Computed values

With DFT-LDA, we obtain for Cd3SeTe2 [P3m1] a calculated electronic gap between occupied and empty levels of 0.104 eV.
With DFT (r2SCAN), we obtain for sulfur substituting for fluorine (SF) in InH2F [P4/mmm, #123] (1/8 substitution) an energy of substitution of 4.34 eV.
With DFT (PBE), we obtain for ordered TiSi0.5Ge0.5(010) [C2/m, #12] (t_film = 7.3 Å) (remark: doubtful) a mean nearest-neighbour distance of 2.626 Å, a film thickness (nucleus to nucleus) of 5.743 Å and a shortest nearest-neighbor distance of 2.551 Å.
With revPBE, we obtain for LiNbO3 [C2/m, #12] a hole effective mass m_h* harmonically averaged over directions of 1.721 mₑ.
With r2SCAN+rVV10, we obtain for RuV2WO10 [Pmn2_1, #31] a V/N of 15.3 A^3/atom.
Calculations on Al3PAs2 [I-4m2, #119] with SevenNet-0 (machine-learned potential) yield a V/N of 22.5 A^3/atom.
With DFT (PBEsol), we obtain for ordered Sc0.6Ga0.2Al0.2N [I4mm, #107] a V/N of 10.4 A^3/atom.
With DFT (PBE), we obtain for P substituting for C in ZrTiC2 [R-3m] (7.14% P) a cell length a of 3.248 Å, a c lattice constant of 15.78 Å, an average distance from the dopant site to its 6 nearest neighbors of 2.432 Å and a ΔV/V (per-atom volumes) of 3.218 %.